Within r2SCAN meta-GGA, interstitial H (charge +1) in a-InGaZnO4 (cooling rate 270 K/ps) (remark: not checked against measurements; a learned potential made the glass; with the core hole its sign may differ; some sites include a lasting rearrangement of the glass) is found to have a scatter (1σ) of the initial-state O 1s binding-energy shift among 36 sites, each averaged over the non-hydroxyl O within 4 Å of the defect, relative to the same atoms without it of 0.07 eV.